{"formula": "silver chromium tantalum sulfide Ag2Cr3TaS8", "sg": "R-3m", "case": "collinear up-up-down state", "xc": "DFT-r2SCAN", "maximum site-projected spin moment [μ_B]": 2.806, "ΔE relative to the FM-initialised state [meV per Cr atom]": 47.09}
{"formula": "Mn4Se2SnTe3", "sg": "I-4m2", "xc": "DFT-r2SCAN", "maximum site-projected spin moment [μ_B]": 4.483}